{"formula": "HfTiCSe", "sg": "#160", "xc": "r²SCAN", "calculated band gap [eV]": 0.00}